Calculated properties

When the reaction RuOF4* → RuOF3* + F* on Ru(0001) precovered with 15.7 Zn per nm² (1.02 nm² cell) is calculated with harmonic transition-state theory on rev-vdW-DF2 (remark: this method missed its lab check on clean surfaces' barriers; the barrier may be far too high, as the path may not begin at the reactant's lowest pose; may be too fast, as any rise to the separated fragments isn't counted), the log10 of the reactive sticking probability at 300 °C is 0.0.

When CH3CH2I* → C2H5* + I* on Mo(110) precovered with 1.7 C6H6/nm² (surface cell area 1.75 nm²) is calculated with harmonic transition-state theory on r²SCAN+rVV10//rev-vdW-DF2 (remark: the same calculation in rev-vdW-DF2 missed its lab check on clean surfaces' barriers; any barrier to entering the layer is left out; further bonds break past the saddle), the log10 of the reactive uptake coefficient at 300 °C, excluding site blocking by the layer is 0.0.

We ran harmonic transition-state theory on r²SCAN+rVV10//rev-vdW-DF2 on the decomposition of (CH3)3CNH2* into CH3C(CH2)(CH3)NH2* and H* over Ir(111) with MeCp preadsorbed at 1.9 × 10¹⁴ cm⁻² (surface cell area 1.61 nm²) (remark: the same calculation in rev-vdW-DF2 missed its lab check on clean surfaces' barriers; any barrier to entering the layer is left out; may be too fast, as any rise to the separated fragments isn't counted) and found that its log10 of the reactive uptake coefficient at 300 °C, excluding site blocking by the layer is 0.0.

When the (CH3)3CNH2* → CH3C(CH2)(CH3)NH2* + H* step on an Rh(111) slab with 2.5 Me-amd per nm² already adsorbed (1.57 nm² cell, Me-amd: N,N'-dimethylacetamidinate) is calculated with harmonic transition-state theory on RPBE//rev-vdW-DF2 (remark: any barrier to entering the layer is left out; may be too fast, as any rise to the separated fragments isn't counted), the log10 of the reactive uptake coefficient at 300 °C, excluding site blocking by the layer is -22.9.